| Crystal | Space group | System | Functional | Remark | Result |
|---|---|---|---|---|---|
| silylated SiO<sub>2</sub> (α-cristobalite, (101) face) with 2.4 –OSi(CH₃)₃ and 2.4 residual OH per nm² | - | F atom (in C4F6; bonded to C; F-C 1.31 Å; one of 3 alike) of reacted hexafluorobutadiene (turned into C5H3F6 (with CH3 from the slab, on Si)), adsorbed at an areal density of 0.61/nm² | r2SCAN ΔSCF on r2SCAN+rVV10 geometries | not checked against measurements; one of several forms of this termination; other products may be lower | core-level F 1s binding-energy shift (relative to F bonded to C in gaseous C4F6, 1.31 Å from its heavy neighbour) -1.69 eV; initial-state part of the F 1s shift (relative to F bonded to C in gaseous C4F6, 1.31 Å from its heavy neighbour) -0.87 eV; final-state (screening) part of the F 1s shift (relative to F bonded to C in gaseous C4F6, 1.31 Å from its heavy neighbour) -0.82 eV |
| hydroxylated (-111) surface of monoclinic HfO<sub>2</sub> with 2.3 terminal and 2.3 bridging OH groups per nm² | - | F atom (bonded to C, and to Hf of the surface) of intact adsorbed hexafluorobutadiene, adsorbed at an areal density of 0.76/nm² | r2SCAN ΔSCF on r2SCAN+rVV10 geometries | not checked against measurements; a bond of the surface opens | core-level F 1s binding-energy shift (relative to F bonded to C in gaseous C4F6, 1.31 Å from its heavy neighbour) -1.25 eV; initial-state part of the F 1s shift (relative to F bonded to C in gaseous C4F6, 1.31 Å from its heavy neighbour) 0.08 eV; final-state (screening) part of the F 1s shift (relative to F bonded to C in gaseous C4F6, 1.31 Å from its heavy neighbour) -1.33 eV |
| HfZrO4 | Pc | F on O's site next to Ga on Hf's site, polar orthorhombic phase, Hf and Zr in alternate (001) planes, charge 0, on the O site with 2 Hf at 2.04 to 2.13 Å and 1 Zr at 2.17 Å, atom: F with 1 Hf at 2.07 Å, 1 Zr at 2.21 Å, 1 Ga at 2.42 Å and 3 O at 2.47 to 2.66 Å, part of the defect | r2SCAN ΔSCF | such values missed their lab check, which had only other elements | core-level F 1s binding-energy shift (relative to F on O's site at charge +1) -0.61 eV; initial-state part of the F 1s shift (relative to F on O's site at charge +1) -0.58 eV; final-state (screening) part of the F 1s shift (relative to F on O's site at charge +1) -0.03 eV |
| diamond-cubic germanium | - | complex of the oxygen interstitial and the fluorine interstitial, at the measured lattice, charge +1, atom: F with 2 Ge at 1.88 to 1.99 Å, part of the defect | r2SCAN ΔSCF | such values missed their lab check, which had only other elements; one k-point can split like atoms by about 0.3 eV | core-level F 1s binding-energy shift (relative to interstitial F at charge -1) 3.75 eV; initial-state part of the F 1s shift (relative to interstitial F at charge -1) 3.38 eV; final-state (screening) part of the F 1s shift (relative to interstitial F at charge -1) 0.37 eV |
| O-covered Mo(110) (0.50 ML, threefold sites, 2×1) | - | F atom (bonded to 3 Mo of the surface; one of 2 alike) of reacted MoF6 (split into F4Mo (on Mo and O) and 2 × F (on Mo)), adsorbed at an areal density of 0.89/nm² | RPBE ΔSCF on r2SCAN+rVV10 geometries | not checked against measurements; other products may be lower | core-level F 1s binding-energy shift (relative to F bonded to Mo in gaseous MoF6, after adding the adsorbate-free surface's work function) -3.47 eV |
| sinoite (disilicon dinitride oxide) | - | complex of a fluorine-for-oxygen substitution and a fluorine-for-oxygen substitution, charge 0, atom: F with 2 Si at 1.76 to 1.81 Å, part of the defect | HSE06 ΔSCF on r2SCAN geometries | such values missed their lab check, which had only other elements | core-level F 1s binding-energy shift (relative to F on O's site at charge +1) -0.76 eV |
| CaF2 | Fm-3m | vacancy of Ca next to interstitial H, charge -1, atom: F with 3 Ca at 2.25 Å, 2.6 Å from the defect | PBEsol ΔSCF on r2SCAN geometries | such values missed their lab check, which had only other elements | core-level F 1s binding-energy shift (relative to the perfect crystal) -1.20 eV |
| α-alumina | R-3c | complex of a gallium-for-aluminum substitution and a fluorine-for-oxygen substitution, charge -1, atom: F with 3 Al at 1.77 to 2.05 Å, 1 O at 2.21 Å and 1 Ga at 2.31 Å, part of the defect | PBEsol ΔSCF on r2SCAN geometries | such values missed their lab check, which had only other elements | core-level F 1s binding-energy shift (relative to F on O's site at charge +1) -1.84 eV |
| bare TiN (100) substrate | - | F atom (bonded to C, and to Ti of the surface; one of 2 alike) of intact adsorbed hexafluorobutadiene, adsorbed at an areal density of 0.86/nm² | PBEsol ΔSCF on r2SCAN+rVV10 geometries | not checked against measurements; partly dissociated, with a bond stretched by over 18%; at best metastable, as a reacted form is lower | core-level F 1s binding-energy shift (relative to F bonded to C in gaseous C4F6, 1.31 Å from its heavy neighbour, after adding the adsorbate-free surface's work function) -6.44 eV |
| bare RuAl (110) substrate | - | F atom (in CF; bonded to C) of reacted CF3 (split into CF (on Ru) and 2 × F (on Al and Ru)), adsorbed at an areal density of 1.00/nm² | r2SCAN ΔSCF on r2SCAN+rVV10 geometries | not checked against measurements; other products may be lower | core-level F 1s binding-energy shift (relative to F bonded to H in gaseous HF, after adding the adsorbate-free surface's work function) -1.81 eV; initial-state part of the F 1s shift (relative to F bonded to H in gaseous HF, after adding the adsorbate-free surface's work function) 3.13 eV; final-state (screening) part of the F 1s shift (relative to F bonded to H in gaseous HF, after adding the adsorbate-free surface's work function) -4.94 eV |
| 2×1-reconstructed Si(100) slab with both atoms of every dimer singly Cl-terminated | - | F atom (bonded to Si of the surface; F-surface Si 1.58 Å; one of 2 alike) of reacted NF3 (split into N (on Si) and 3 × F (on Si)), adsorbed at an areal density of 0.85/nm² | PBEsol ΔSCF on r2SCAN+rVV10 geometries | not checked against measurements; other products may be lower | core-level F 1s binding-energy shift (relative to F bonded to N in gaseous NF3) -3.08 eV |
| bare NiSi(010), in the setting Pnma, whose b is the shortest axis | - | F atom (bonded to Si of the surface) of reacted CH2F2 (split into CH2F (on Si) and F (on Si)), coverage 0.89 per nm² | r2SCAN ΔSCF on r2SCAN+rVV10 geometries | not checked against measurements; the thin slab distorts; the surface is metastable, as it has a lower form; other products may be lower | core-level F 1s binding-energy shift (relative to F bonded to C in gaseous CH2F2, after adding the adsorbate-free surface's work function) -3.88 eV; initial-state part of the F 1s shift (relative to F bonded to C in gaseous CH2F2, after adding the adsorbate-free surface's work function) -0.43 eV; final-state (screening) part of the F 1s shift (relative to F bonded to C in gaseous CH2F2, after adding the adsorbate-free surface's work function) -3.45 eV |
| bare W(110) | - | F atom (bonded to Si) of intact adsorbed SiF4, coverage 0.88 per nm² | PBEsol ΔSCF on r2SCAN+rVV10 geometries | not checked against measurements; partly dissociated, with a bond stretched by over 18%; at best metastable, as a reacted form is lower | core-level F 1s binding-energy shift (relative to F bonded to Si in gaseous SiF4, after adding the adsorbate-free surface's work function) -3.92 eV |
| amorphous Si3N4 with 4.3 NH2 and 4.3 NH per nm² | - | F atom (bonded to Si of the surface; the higher in binding energy of 2 such) of reacted F2 (split into 2 × F (on Si)), coverage 0.86 per nm² | r2SCAN ΔSCF on r2SCAN+rVV10 geometries | not checked against measurements; one small patch, and a learned potential made the glass; the surface is metastable, as it has a lower form; other products may be lower | core-level F 1s binding-energy shift (relative to F bonded to F in gaseous F2) -6.71 eV; initial-state part of the F 1s shift (relative to F bonded to F in gaseous F2) -4.41 eV; final-state (screening) part of the F 1s shift (relative to F bonded to F in gaseous F2) -2.30 eV |
| bare AlN (10-10) substrate | - | F atom (bonded to W, and to Al of the surface; one of 3 alike) of intact adsorbed WF6, adsorbed at an areal density of 1.08/nm² | r2SCAN ΔSCF on r2SCAN+rVV10 geometries | not checked against measurements; partly dissociated, with a bond stretched by over 18%; at best metastable, as a reacted form is lower; less sure, as electrons probably drifted into a level that the hole pulls down | core-level F 1s binding-energy shift (relative to F bonded to W in gaseous WF6) -2.33 eV; final-state (screening) part of the F 1s shift (relative to F bonded to W in gaseous WF6) -1.13 eV |
| clean surface of InGaZnO<sub>4</sub> in the amorphous phase | - | F atom (bonded to C; F-C 1.35 Å; one of 5 alike) of intact adsorbed hexafluorobutadiene, adsorbed at an areal density of 0.86/nm² | HSE06 ΔSCF on r2SCAN+rVV10 geometries | not checked against measurements; one small patch, and a learned potential made the glass; a bond of the surface opens | core-level F 1s binding-energy shift (relative to F bonded to C in gaseous C4F6, 1.31 Å from its heavy neighbour) -2.30 eV |
| wurtzite gallium nitride | - | complex of the fluorine interstitial and a tin-for-gallium substitution, charge 0, atom: F with 5 Ga at 2.00 to 2.60 Å, 1 Sn at 2.04 Å and 6 N at 2.30 to 2.48 Å, part of the defect | r2SCAN ΔSCF | such values missed their lab check, which had only other elements | core-level F 1s binding-energy shift (relative to F on N's site at charge +2) -2.68 eV; initial-state part of the F 1s shift (relative to F on N's site at charge +2) -3.28 eV; final-state (screening) part of the F 1s shift (relative to F on N's site at charge +2) 0.60 eV |
| 4H-SiC | P63mc | F on C's site next to P on Si's site, 4H polytype, charge 0, on the Si site with 4 C at 1.89 to 1.90 Å and the C site with 4 Si at 1.89 Å, atom: F with 2 Si at 1.62 to 1.95 Å, part of the defect | PBEsol ΔSCF on r2SCAN geometries | such values missed their lab check, which had only other elements | core-level F 1s binding-energy shift (relative to F on C's site at charge +1) -1.15 eV |
| bare cubic TaN(100), distorted | - | F atom (bonded to Ta of the surface; one of 4 alike) of reacted SF6 (split into F2S (on Ta) and 4 × F (on Ta)), coverage 0.65 per nm² | PBEsol ΔSCF on r2SCAN+rVV10 geometries | not checked against measurements; the thin slab distorts; the surface is metastable, as it has a lower form; the slab is probably too thin, so it may be 0.4 eV off; other products may be lower | core-level F 1s binding-energy shift (relative to F bonded to S in gaseous SF6, after adding the adsorbate-free surface's work function) -7.11 eV |
| bare anatase-phase TiO<sub>2</sub> (101) substrate | - | F atom (in F5Mo; bonded to Mo; F-Mo 1.81 Å; one of 2 alike) of reacted MoF6 (split into F5Mo (on O and Ti) and F (on Ti)), adsorbed at an areal density of 0.86/nm² | PBEsol ΔSCF on r2SCAN+rVV10 geometries | not checked against measurements; other products may be lower; less sure, as electrons probably drifted into a level that the hole pulls down | core-level F 1s binding-energy shift (relative to F bonded to Mo in gaseous MoF6) -1.93 eV |
| clean (0001) surface of cobalt | - | F atom (bonded to 3 Co of the surface) of the adsorbed product of the step MoF6 → MoF5* + F*, adsorbed at an areal density of 1.19/nm² | RPBE ΔSCF on r2SCAN+rVV10 geometries | not checked against measurements; the product may have lower forms | core-level F 1s binding-energy shift (relative to F bonded to Mo in gaseous MoF6, after adding the adsorbate-free surface's work function) -4.41 eV |
| clean (0001) surface of ruthenium | - | F atom (bonded to 3 Ru of the surface) of the adsorbed product of the step WF6 → WF5* + F*, adsorbed at an areal density of 0.99/nm² | r2SCAN ΔSCF on r2SCAN+rVV10 geometries | not checked against measurements; the product may have lower forms | core-level F 1s binding-energy shift (relative to F bonded to W in gaseous WF6, after adding the adsorbate-free surface's work function) -5.23 eV; initial-state part of the F 1s shift (relative to F bonded to W in gaseous WF6, after adding the adsorbate-free surface's work function) -1.70 eV; final-state (screening) part of the F 1s shift (relative to F bonded to W in gaseous WF6, after adding the adsorbate-free surface's work function) -3.53 eV |
| bare C54-TiSi2(001) | - | F atom (bonded to Ti of the surface; one of 3 alike) of reacted ClF3 (split into Cl (on Ti) and 3 × F (on Ti)), coverage 0.64 per nm² | RPBE ΔSCF on r2SCAN+rVV10 geometries | not checked against measurements; the thin slab distorts; the surface is metastable, as it has a lower form; other products may be lower | core-level F 1s binding-energy shift (relative to F bonded to Cl in gaseous ClF3, the mean over its unlike such atoms, after adding the adsorbate-free surface's work function) -5.67 eV |
| argutite (germanium dioxide) | - | complex of a missing germanium atom and a fluorine-for-oxygen substitution, charge -3, atom: F with 2 Ge at 1.90 to 1.91 Å, part of the defect | HSE06 ΔSCF on r2SCAN geometries | such values missed their lab check, which had only other elements | core-level F 1s binding-energy shift (relative to F on O's site at charge +1) -2.22 eV |